Calculated properties

| formula | space group | system | functional | result |
|---|---|---|---|---|
| Ge2SSe | - | freestanding sheet | DFT-PBEsol | unit-cell parameter a 3.849 Å; b 4.036 Å; mean distance to the closest neighbouring atom 2.444 Å; thickness d from the bottommost to the topmost atom 2.494 Å |
| Mg2AsBr | R-3m, No. 166 | at p = 10 GPa | DFT-PBEsol | unit-cell parameter a 4.679 Å; c-axis length 11.37 Å; crystallographic density Dx 4.700 g cm⁻³; mean distance to the closest neighbouring atom 2.842 Å; mean Br-site bond distance (CN = 2) 2.844 Å |
| Li2TaNbO6 | R3, No. 146 | - | DFT-PBE | unit-cell parameter a 5.189 Å; c-axis length 13.96 Å; crystallographic density Dx 5.873 g cm⁻³; mean distance to the closest neighbouring atom 1.940 Å; minimum first-shell distance around O 1.901 Å; longest center-to-vertex distance in the O coordination polyhedron 2.310 Å |
| InNbC2 | P63mc, No. 186 | -4.5% isotropic strain within the (0001) plane | DFT-PBEsol | unit-cell parameter a 3.402 Å; c-axis length 11.48 Å; crystallographic density Dx 6.690 g cm⁻³; mean distance to the closest neighbouring atom 2.025 Å; minimum first-shell distance around In 2.154 Å; longest center-to-vertex distance in the In coordination polyhedron 2.264 Å |